clean Ni(111), ordered monolayer of the phosphonic acid C11H25O4P (R-PO(OH)2 → RPO3H* + ½ H2, R = 11-hydroxyundecyl), 3.85 molecules per square nanometre, with 1 in the computational cell
functional: rev-vdW-DF2
remark: not checked against measurements; uncertain by about 0.2 μB
m_spin(coated FM slab) − m_spin(uncoated FM slab): 0.2 μB per molecule